Computed values

Task: estimate the r²SCAN+rVV10 result for trimethylaluminium adsorbed on a full inhibitor layer of acetic acid (bound by AcOH → C2H3O2* + ½ H2; 7.4 per nm²) on clean W(110) surface (1.48 nm² of surface per supercell) (remark: not checked against measurements).
Answer: ΔE<sub>ads</sub> for the molecularly adsorbed state (negative = stable) -1.30 eV

Q: What does optB88-vdW//r²SCAN+rVV10 give for CF3COOH adsorbed on pristine TiN(100) (1.16 nm² of surface per supercell) (remark: not checked against measurements)?
A: The ΔE<sub>ads</sub> for the molecularly adsorbed state (negative = stable) is -1.49 eV.

Q: What does optB88-vdW//r²SCAN+rVV10 give for H2 adsorbed on amorphous Si3N4 with 4.3 NH2 and 4.3 NH per nm², carrying the product of Ru(dmbd)(CO)3 → Ru(dmbd)(CO)2* + CO (1.16 nm² of surface per supercell) (remark: not checked against measurements; one patch of a glass that a learned potential made; the slab has a lower form)?
A: The ΔE<sub>ads</sub> for the molecularly adsorbed state (negative = stable) is -0.11 eV.

Q: What does RPBE//r²SCAN+rVV10 give for NH3 adsorbed on a full inhibitor layer of acetic acid (bound by AcOH → C2H3O2* + ½ H2; 6.7 per nm²) on bare Cu(111) (1.48 nm² cell) (remark: r2SCAN+rVV10 missed its lab check on layers' densities and losses; includes a rearrangement of the surface)?
A: The ΔE<sub>ads</sub> for the molecularly adsorbed state (negative = stable) is 0.83 eV.

Task: estimate the rev-vdW-DF2//r²SCAN+rVV10 result for MoF6 adsorbed on a full inhibitor layer of ethanol (bound by EtOH + OH* → C2H5O* + H2O; 5.4 per nm²), less one molecule per cell, on amorphous Al<sub>2</sub>O<sub>3</sub> with 7.2 OH per 100 Å² of surface (1.11 nm² of surface per supercell) (remark: not checked against measurements; one patch of a glass that a learned potential made; the slab has a lower form).
Answer: ΔE<sub>ads</sub> for the molecularly adsorbed state (negative = stable) -0.71 eV

Task: estimate the rev-vdW-DF2//r²SCAN+rVV10 result for chlorotrimethylsilane adsorbed on methylated a-SiO<sub>2</sub> slab modeling SiOCH, bearing 2.8 Si-CH<sub>3</sub> groups and 1.4 OH groups per nm² (1.45 nm² of surface per supercell) (remark: not checked against measurements; one patch of a glass that a learned potential made; the slab may have a lower form).
Answer: ΔE<sub>ads</sub> for the molecularly adsorbed state (negative = stable) -0.58 eV

Q: What does optB88-vdW//r²SCAN+rVV10 give for dimethylbis(methylcyclopentadienyl)hafnium adsorbed on a full inhibitor layer of bis(dimethylamino)dimethylsilane (bound by SiMe2(NMe2)2 + H* → SiC4H12N* + C2H7N; 1.7 per nm²), less one molecule per cell, on amorphous HfO<sub>2</sub> with 6.7 OH per 100 Å² of surface (1.19 nm² of surface per supercell) (remark: not checked against measurements; one patch of a glass that a learned potential made)?
A: The ΔE<sub>ads</sub> for the molecularly adsorbed state (negative = stable) is -1.56 eV.

Q: What does RPBE//r²SCAN+rVV10 give for trimethylamine adsorbed on clean Ru(0001) surface (1.01 nm² of surface per supercell) (remark: not checked against measurements)?
A: The ΔE<sub>ads</sub> for the molecularly adsorbed state (negative = stable) is -0.04 eV.

Task: estimate the optB88-vdW//r²SCAN+rVV10 result for bis(tert-butylimido)bis(dimethylamido)molybdenum adsorbed on a full inhibitor layer of butylphosphonic acid (bound by BuPO3H2 → PC4H10O3* + ½ H2; 5.9 per nm²) on clean Mo(110) surface (1.54 nm² of surface per supercell) (remark: not checked against measurements).
Answer: ΔE<sub>ads</sub> for the molecularly adsorbed state (negative = stable) -0.83 eV

Task: estimate the optB88-vdW//r²SCAN+rVV10 result for tetrakis(dimethylamido)hafnium adsorbed on a full inhibitor layer of acetic acid (bound by AcOH → C2H3O2* + H*; 3.2 per nm²), less one molecule per cell, on clean (001) surface of C54-TiSi<sub>2</sub> (1.57 nm² of surface per supercell) (remark: not checked against measurements; the slab has a lower form).
Answer: ΔE<sub>ads</sub> for the molecularly adsorbed state (negative = stable) -1.80 eV

Q: What does HSE06-D3(BJ)//r²SCAN+rVV10 give for H2 adsorbed on amorphous WO3 with 4.1 OH per nm² (a model of tungsten's native oxide), carrying the product of O-H* + MoO2Cl2 → O-MoO2Cl* + HCl (1.46 nm² of surface per supercell) (remark: not checked against measurements; one patch of a glass that a learned potential made; the precursor's own reaction is doubtful)?
A: The ΔE<sub>ads</sub> for the molecularly adsorbed state (negative = stable) is -0.05 eV.